First-principles data

| Crystal | Symmetry | System | Functional | Remark | Result |
|---|---|---|---|---|---|
| AlB2-type HfB2 | P6/mmm | - | rSCAN | - | near-Fermi-level density of states (DOS, window half-width ≈ 0.4 eV) 0.095 states/eV per atom |
| Sr$_{2}$RuNbO$_{6}$ | I4/m | - | GGA-PBE | - | unit-cell parameter a 5.645 Å; unit-cell edge length c 8.046 Å |
| ordered Hf$_{0.5}$Zr$_{0.5}$O$_{2}$ | P$\bar{4}$m2 | $\mathrm{Hf_{Zr}}^{×}$ center, 24-atom cell, from the pure elements | r2SCAN+rVV10 | doubtful: it includes the strain energy of another functional's geometry | E$_{form}$ -0.27 eV |
| ordered GeS$_{0.2}$Te$_{0.8}$ | Cm | (010) slab, 4.2 Å film | DFT-LDA | doubtful: it includes the strain energy of another functional's geometry | surface energy γ 0.37 J/m² |
| HfSeS | Cm | - | r2SCAN+D3(BJ) | - | unit-cell parameter a 6.374 Å; b-axis lattice constant 11.04 Å; unit-cell edge length c 6.079 Å; mass density 6.743 g/cc; average nearest-neighbor distance 2.571 Å; β (conventional cell) 90.72 deg |
| ZrTa$_{4}$C$_{5}$ | C2/m | - | GGA-PBEsol | - | shortest interatomic distance 2.204 Å |
| NbFeSb | F-43m | neutral Sb vacancy, 24-atom cell | GGA-PBE | - | calculated E$_{LUMO}$ − E$_{HOMO}$ 0.000 eV |
| PtNi$_{2}$ | Immm | $\mathrm{V_{Ni}}^{×}$ center, 27-atom cell, Pt-rich | PET-OMat-S (machine-learned potential) | - | E$_{form}$ 1.23 eV |
| Ag$_{2}$ReTcO$_{8}$ | I$\bar{4}$ | $\mathrm{V_{O}}^{×}$ center (next to 1 Tc), 24-atom cell | HSE | - | calculated largest gap near E$_{F}$ 2.135 eV; calculated E$_{LUMO}$ − E$_{HOMO}$ 2.135 eV |
| ordered In$_{0.5}$Ga$_{0.5}$Se$_{0.5}$Te$_{0.5}$ | R3m | - | r2SCAN+D3(BJ) | - | cell volume per atom 30.0 A^3/atom |
| ordered Sc$_{0.25}$Ga$_{0.5}$Al$_{0.25}$N | P$\bar{4}$2m | $\mathrm{C_{N}}$ center, 12.5% C | DFT-LDA | - | net spin magnetic moment per cell 1 μB; maximum atom-resolved spin moment 0.650 μB |
| Zr$_{2}$TiMoSi$_{4}$ | Pm | - | GGA-PBE | - | calculated band gap 0.00 eV |